Calculated properties

formula & case & functional & germanium height increase Δh at 10.69 fs [angstrom] & germanium height increase Δh at 23.09 fs [angstrom] & germanium height increase Δh at 37.33 fs [angstrom] & germanium height increase Δh at 51.22 fs [angstrom] & germanium height increase Δh at 70.45 fs [angstrom] & germanium height increase Δh at 92.23 fs [angstrom] \\
\hline
bare p(2×2)-reconstructed Si$_{0.5}$Ge$_{0.5}$(100) surface with buckled dimers & recoil ejection of Ge from the surface, kick along the outward normal to the Ge atom, which has 3 Ge-Si bonds to the surface and lies 0.05 Å below the highest atom, 1.22 nm² cell at 0 K, one trajectory after a recoil of 8.459 eV & r2SCAN molecular dynamics & 0.50 & 1.04 & 1.57 & 2.01 & 2.53 & 3.04 \\